First-principles data

optPBE-vdW gives Co3PtV2 in Cmmm a volume of 12.2 Å³ per atom.
LDA predicts that B2 CuPd has a density of states within about 0.4 eV of the Fermi level of 1.189 states/eV per atom.
optB88-vdW gives a Fe substitutional on Mn (Fe_Mn) in MnTiW2 in F-43m (1/8 substitution) (remark: doubtful: it includes the strain energy of another functional's geometry) a substitution energy of 0.07 eV.
HSE06 gives an Au substitutional on W (Au_W) in tetragonal O3W in P4/ncc (1/8 substitution) (remark: doubtful: the run may have ended in a false, metastable or unconverged electronic or spin state) a calculated widest gap near the Fermi level of 1.417 eV and a calculated gap between filled and empty levels of 0.000 eV. Experimentally, undoped O3W (phase not stated) has a band gap of 2.8 eV (orthorhombic).
PBEsol predicts that the neutral Se vacancy (V_Se) (site 2 of 2) in SSc4Se3 in Cmmm (32 atoms per supercell, pure elements as reference) has a formation energy of 3.74 eV.
mBEEF predicts that the (110) Ir2Ni surface in I4/mmm (9.5-Å-thick slab) has a density of states within about 0.2 eV of the Fermi level of 1.096 states/eV per atom.
PET-OMat-S (machine-learned potential) gives the (100) BaCuGa3 surface in I4mm (4.4-Å-thick slab) a surface energy of 0.65 J/m².
r2SCAN+D4 predicts that the (010) CaGaLiN2 surface in P2_1/c (10.3-Å-thick slab) has an electron affinity of 1.85 eV.